Computed values

| compound | space group | theory | result |
|---|---|---|---|
| BaGaPd$_2$Sn | P4/nmm | r2SCAN | bulk modulus K 76 GPa |
| NiO$_4$Sb | I4$_1$md | r²SCAN+U | interband part of Im ε(ω) at a photon energy of 3 eV 2.5; interband part of Im ε(ω) at a photon energy of 5 eV 2.4 |
| Ag$_4$Ba$_2$Sn$_5$ | Immm | r2SCAN | EFG V$_{zz}$ (Ba) 3.87 ×10²¹ V/m²; barium electric field gradient (EFG) asymmetry parameter 0.12; modulus of the barium nuclear quadrupole coupling e²Qq/h 22.1 MHz; highest zero-field quadrupole resonance frequency of the Ba nuclei 11.1 MHz; EFG V$_{zz}$ (Ag) -5.27 ×10²¹ V/m²; silver electric field gradient (EFG) asymmetry parameter 0.14 |
| indium(II) selenide | Pnnm | r²SCAN + spin-orbit coupling | SOC-induced valence-band spin splitting 0.00 meV; spin-splitting parameter α of the valence band 0.00 eV Å; spin-splitting energy ΔE (CB) 0.00 meV; conduction-band spin-splitting coefficient α 0.00 eV Å |
| La$_2$PtSe | R$\bar{3}$m | r²SCAN+rVV10 | EFG V$_{zz}$ (La) -7.26 ×10²¹ V/m²; lanthanum electric field gradient (EFG) asymmetry parameter 0.00; modulus of the lanthanum nuclear quadrupole coupling e²Qq/h 36.2 MHz; highest zero-field quadrupole resonance frequency of the La nuclei 7.75 MHz; EFG V$_{zz}$ (Se) 0.12 ×10²¹ V/m²; selenium electric field gradient (EFG) asymmetry parameter 0.00 |
| CrGdO$_6$Ru | Cc | HSE06 | computed bandgap 2.18 eV |
| C$_{14}$H$_8$Cl$_2$N$_2$O$_4$ | P$\bar{1}$ | r²SCAN+rVV10 | N 2p orbital occupancy per atom 3.5; mean energy of the filled nitrogen 2p states measured from the valence band edge -4.89 eV; Cl 3p orbital occupancy per atom 5.0; mean energy of the filled chlorine 3p states measured from the valence band edge -3.25 eV |
| InSc$_2$Ti | Cmcm | r2SCAN | Sc–In nearest-neighbor distance 2.99 Å; Sc–Ti nearest-neighbor distance 3.02 Å |
| Al$_3$Cu$_2$NiScY$_2$ | Amm2 | r2SCAN | modulus of the copper nuclear quadrupole coupling e²Qq/h 23.7 MHz; highest zero-field quadrupole resonance frequency of the Cu nuclei 12.0 MHz |
| Nb$_2$PdTi | F$\bar{4}$3m | r2SCAN | L* 89; color coordinate a* -2; CIELAB b* (+ yellow, − blue) 6; CIELAB chroma 6 |
| Ir$_2$Mg$_2$Sr | I4/mmm | r2SCAN | total DOS at the Fermi energy calculated with SOC 0.25 per eV per atom |
| CuSbSe | P2$_1$3 | r2SCAN | 3d-projected local density of states at the Fermi level per eV per copper atom 0.21; 5s-projected local density of states at the Fermi level per eV per antimony atom 0.024; 5p-projected local density of states at the Fermi level per eV per antimony atom 0.94; 4p-projected local density of states at the Fermi level per eV per selenium atom 0.24 |
| C7H11N3O2S | P-1 | r²SCAN + spin-orbit coupling | SOC-induced valence-band spin splitting 0.00 meV; spin-splitting parameter α of the valence band 0.00 eV Å; spin-splitting energy ΔE (CB) 0.00 meV; conduction-band spin-splitting coefficient α 0.00 eV Å |
| BaGaIr$_2$Si | P4/nmm | r2SCAN | modulus of the gallium nuclear quadrupole coupling e²Qq/h 0.559 MHz; highest zero-field quadrupole resonance frequency of the Ga nuclei 0.280 MHz; EFG V$_{zz}$ (Si) -1.08 ×10²¹ V/m²; silicon electric field gradient (EFG) asymmetry parameter 0.00 |
| CrO$_3$Ti | P1 | HSE06 | computed E$_g$ (direct) 2.15 eV |
| RbMn2PuBr8 | P-3 | r²SCAN+U+rVV10 | electron DOS mass m$_{de}$ 17 m_0; effective density of states in the conduction band at room temperature 1.7e+21 cm^-3; energy separation to the next conduction band of the same spin 0.02 eV; m$_{dh}$* 19 m_0; effective density of states at the valence band edge at room temperature 2.1e+21 cm^-3; energy separation to the next valence band of the same spin 0.19 eV |